According to r²SCAN, Y4Co7Si6 [Im-3m] has a principal EFG component V<sub>zz</sub> at the Y site of 10.6 ×10²¹ V/m², an EFG asymmetry parameter η at the Y site of 0.00, a principal EFG component V<sub>zz</sub> at the Si site of 2.69 ×10²¹ V/m² and an EFG asymmetry parameter η at the Si site of 0.00.
At the r²SCAN level, Ti<sub>12</sub>Nb<sub>6</sub>Ir [R-3, No. 148] shows a principal EFG component V<sub>zz</sub> at the Nb site of -5.21 ×10²¹ V/m², an EFG asymmetry parameter η at the Nb site of 0.52, a size of the Nb NMR quadrupolar coupling C<sub>Q</sub> of 40.3 MHz and a highest ν<sub>NQR</sub>(Nb) of 6.57 MHz.
At the r²SCAN level, La<sub>4</sub>AgAl [P2<sub>1</sub>/m, No. 11] shows a principal EFG component V<sub>zz</sub> at the Ag site of 12.4 ×10²¹ V/m², an EFG asymmetry parameter η at the Ag site of 0.63, a principal EFG component V<sub>zz</sub> at the Al site of 0.54 ×10²¹ V/m², an EFG asymmetry parameter η at the Al site of 0.83, a size of the Al NMR quadrupolar coupling C<sub>Q</sub> of 1.92 MHz and a highest ν<sub>NQR</sub>(Al) of 0.523 MHz.
According to r²SCAN, Mg<sub>3</sub>AgZn [Pmmn, No. 59] has a principal EFG component V<sub>zz</sub> at the Ag site of -4.79 ×10²¹ V/m², an EFG asymmetry parameter η at the Ag site of 0.98, a principal EFG component V<sub>zz</sub> at the Zn site of 3.13 ×10²¹ V/m², an EFG asymmetry parameter η at the Zn site of 0.64, a size of the Zn NMR quadrupolar coupling C<sub>Q</sub> of 9.22 MHz and a highest ν<sub>NQR</sub>(Zn) of 2.59 MHz.
According to r²SCAN, TiAu<sub>9</sub> [C2/m, No. 12] has a principal EFG component V<sub>zz</sub> at the Ti site of 1.32 ×10²¹ V/m², an EFG asymmetry parameter η at the Ti site of 0.80, a size of the Ti NMR quadrupolar coupling C<sub>Q</sub> of 7.86 MHz and a highest ν<sub>NQR</sub>(Ti) of 1.57 MHz.
According to r²SCAN, SrCu<sub>3</sub>Si [Imma, No. 74] has a principal EFG component V<sub>zz</sub> at the Sr site of -2.06 ×10²¹ V/m², an EFG asymmetry parameter η at the Sr site of 0.84, a size of the Sr NMR quadrupolar coupling C<sub>Q</sub> of 15.2 MHz, a highest ν<sub>NQR</sub>(Sr) of 2.38 MHz, a principal EFG component V<sub>zz</sub> at the Si site of 1.33 ×10²¹ V/m² and an EFG asymmetry parameter η at the Si site of 0.17.
At the r²SCAN level, SrIn<sub>4</sub> [C2/m, No. 12] shows a principal EFG component V<sub>zz</sub> at the Sr site of 1.12 ×10²¹ V/m², an EFG asymmetry parameter η at the Sr site of 0.71, a size of the Sr NMR quadrupolar coupling C<sub>Q</sub> of 8.25 MHz and a highest ν<sub>NQR</sub>(Sr) of 1.32 MHz.
According to r²SCAN, LaRh<sub>2</sub>GaSi [P4/nmm, No. 129] has a principal EFG component V<sub>zz</sub> at the La site of 5.90 ×10²¹ V/m², an EFG asymmetry parameter η at the La site of 0.00, a size of the La NMR quadrupolar coupling C<sub>Q</sub> of 29.4 MHz, a highest ν<sub>NQR</sub>(La) of 6.30 MHz, a principal EFG component V<sub>zz</sub> at the Ga site of -3.83 ×10²¹ V/m² and an EFG asymmetry parameter η at the Ga site of 0.00.
According to r²SCAN, BaZnTi2O6 [C2/c, No. 15] has a principal EFG component V<sub>zz</sub> at the Ba site of 17.3 ×10²¹ V/m², an EFG asymmetry parameter η at the Ba site of 0.03, a size of the Ba NMR quadrupolar coupling C<sub>Q</sub> of 98.9 MHz, a highest ν<sub>NQR</sub>(Ba) of 49.5 MHz, a principal EFG component V<sub>zz</sub> at the Zn site of 4.02 ×10²¹ V/m² and an EFG asymmetry parameter η at the Zn site of 0.95.
At the r²SCAN level, Rh<sub>2</sub>Au<sub>3</sub>Zn<sub>4</sub> [P-3m1, No. 164] shows a principal EFG component V<sub>zz</sub> at the Rh site of -1.03 ×10²¹ V/m² and an EFG asymmetry parameter η at the Rh site of 0.00.
According to r2SCAN+U, Bi2CuRuO6 [P21/c] has a principal EFG component V<sub>zz</sub> at the Bi site of 6.73 ×10²¹ V/m², an EFG asymmetry parameter η at the Bi site of 0.79, a size of the Bi NMR quadrupolar coupling C<sub>Q</sub> of 68.6 MHz, a highest ν<sub>NQR</sub>(Bi) of 10.8 MHz, a principal EFG component V<sub>zz</sub> at the Cu site of 4.32 ×10²¹ V/m² and an EFG asymmetry parameter η at the Cu site of 0.87.
At the r²SCAN level, Cu<sub>2</sub>InSeS<sub>2</sub> [Cc, No. 9] shows a principal EFG component V<sub>zz</sub> at the In site of -3.66 ×10²¹ V/m², an EFG asymmetry parameter η at the In site of 1, a size of the In NMR quadrupolar coupling C<sub>Q</sub> of 68.3 MHz, a highest ν<sub>NQR</sub>(In) of 10.4 MHz, a principal EFG component V<sub>zz</sub> at the Se site of 11.0 ×10²¹ V/m² and an EFG asymmetry parameter η at the Se site of 0.22.
At the r2SCAN+rVV10 level, C<sub>7</sub>H<sub>6</sub>BNO<sub>3</sub> [P2<sub>1</sub>/c, No. 14] shows a principal EFG component V<sub>zz</sub> at the B site of 2.74 ×10²¹ V/m², an EFG asymmetry parameter η at the B site of 0.67, a size of the B NMR quadrupolar coupling C<sub>Q</sub> of 2.69 MHz, a highest ν<sub>NQR</sub>(B) of 1.44 MHz, a principal EFG component V<sub>zz</sub> at the N site of 11.3 ×10²¹ V/m² and an EFG asymmetry parameter η at the N site of 0.82.
At the r²SCAN level, Mn<sub>4</sub>P<sub>6</sub>ON<sub>12</sub> [I-43m, No. 217] shows a principal EFG component V<sub>zz</sub> at the Mn site of -5.17 ×10²¹ V/m², an EFG asymmetry parameter η at the Mn site of 0.06, a size of the Mn NMR quadrupolar coupling C<sub>Q</sub> of 41.2 MHz, a highest ν<sub>NQR</sub>(Mn) of 12.4 MHz, a principal EFG component V<sub>zz</sub> at the P site of -1.01 ×10²¹ V/m² and an EFG asymmetry parameter η at the P site of 0.01.
At the r²SCAN level, CaPdAgAu [I-4m2, No. 119] shows a principal EFG component V<sub>zz</sub> at the Ca site of -1.57 ×10²¹ V/m², an EFG asymmetry parameter η at the Ca site of 0.00, a size of the Ca NMR quadrupolar coupling C<sub>Q</sub> of 1.55 MHz, a highest ν<sub>NQR</sub>(Ca) of 0.331 MHz, a principal EFG component V<sub>zz</sub> at the Pd site of 7.05 ×10²¹ V/m² and an EFG asymmetry parameter η at the Pd site of 0.00.
According to r2SCAN+rVV10, Tm(OH)<sub>2</sub>Cl [Pnma, No. 62] has a principal EFG component V<sub>zz</sub> at the Cl site of -5.20 ×10²¹ V/m², an EFG asymmetry parameter η at the Cl site of 0.53, a size of the Cl NMR quadrupolar coupling C<sub>Q</sub> of 10.3 MHz and a highest ν<sub>NQR</sub>(Cl) of 5.37 MHz.
At the r2SCAN+rVV10 level, BaHfSe<sub>3</sub> [P-1, No. 2] shows a principal EFG component V<sub>zz</sub> at the Ba site of 4.96 ×10²¹ V/m², an EFG asymmetry parameter η at the Ba site of 0.70, a size of the Ba NMR quadrupolar coupling C<sub>Q</sub> of 28.3 MHz and a highest ν<sub>NQR</sub>(Ba) of 15.3 MHz.
At the r²SCAN level, TlSb(SO<sub>4</sub>)<sub>2</sub> [P-3, No. 147] shows a principal EFG component V<sub>zz</sub> at the S site of -2.65 ×10²¹ V/m², an EFG asymmetry parameter η at the S site of 0.00, a size of the S NMR quadrupolar coupling C<sub>Q</sub> of 4.45 MHz and a highest ν<sub>NQR</sub>(S) of 2.22 MHz.
According to r²SCAN, tetragonal lanthanum oxide fluoride [P4/nmm, No. 129] has a principal EFG component V<sub>zz</sub> at the La site of 3.50 ×10²¹ V/m², an EFG asymmetry parameter η at the La site of 0.00, a size of the La NMR quadrupolar coupling C<sub>Q</sub> of 17.5 MHz, a highest ν<sub>NQR</sub>(La) of 3.74 MHz, a principal EFG component V<sub>zz</sub> at the O site of 0.148 ×10²¹ V/m² and an EFG asymmetry parameter η at the O site of 0.00.
At the r2SCAN+rVV10 level, C<sub>24</sub>H<sub>46</sub>Cl<sub>2</sub>P<sub>2</sub>Pt [P-1, No. 2] shows a principal EFG component V<sub>zz</sub> at the P site of -5.56 ×10²¹ V/m², an EFG asymmetry parameter η at the P site of 0.23, a principal EFG component V<sub>zz</sub> at the Cl site of 22.5 ×10²¹ V/m², an EFG asymmetry parameter η at the Cl site of 0.16, a size of the Cl NMR quadrupolar coupling C<sub>Q</sub> of 44.4 MHz and a highest ν<sub>NQR</sub>(Cl) of 22.3 MHz.
At the r²SCAN level, RbFeTaSe<sub>3</sub> [P2<sub>1</sub>/m, No. 11] shows a principal EFG component V<sub>zz</sub> at the Rb site of -5.26 ×10²¹ V/m², an EFG asymmetry parameter η at the Rb site of 0.37, a size of the Rb NMR quadrupolar coupling C<sub>Q</sub> of 17.0 MHz, a highest ν<sub>NQR</sub>(Rb) of 8.68 MHz, a principal EFG component V<sub>zz</sub> at the Fe site of -1.69 ×10²¹ V/m² and an EFG asymmetry parameter η at the Fe site of 0.53.
At the r²SCAN level, Mn2GaCr3Se8 [R-3m] shows a principal EFG component V<sub>zz</sub> at the Mn site of 0.31 ×10²¹ V/m², an EFG asymmetry parameter η at the Mn site of 0.00, a size of the Mn NMR quadrupolar coupling C<sub>Q</sub> of 2.50 MHz, a highest ν<sub>NQR</sub>(Mn) of 0.750 MHz, a principal EFG component V<sub>zz</sub> at the Ga site of -0.25 ×10²¹ V/m² and an EFG asymmetry parameter η at the Ga site of 0.00.
At the r²SCAN level, K<sub>2</sub>AcNpO<sub>6</sub> [P2<sub>1</sub>/c, No. 14] shows a principal EFG component V<sub>zz</sub> at the K site of -1.07 ×10²¹ V/m², an EFG asymmetry parameter η at the K site of 0.82, a size of the K NMR quadrupolar coupling C<sub>Q</sub> of 1.56 MHz, a highest ν<sub>NQR</sub>(K) of 0.860 MHz, a principal EFG component V<sub>zz</sub> at the Ac site of 3.57 ×10²¹ V/m² and an EFG asymmetry parameter η at the Ac site of 0.47.
According to r²SCAN, Pd<sub>2</sub>InBi [Pbcm, No. 57] has a principal EFG component V<sub>zz</sub> at the In site of 6.43 ×10²¹ V/m², an EFG asymmetry parameter η at the In site of 0.66, a size of the In NMR quadrupolar coupling C<sub>Q</sub> of 120 MHz, a highest ν<sub>NQR</sub>(In) of 19.3 MHz, a principal EFG component V<sub>zz</sub> at the Bi site of 5.72 ×10²¹ V/m² and an EFG asymmetry parameter η at the Bi site of 0.63.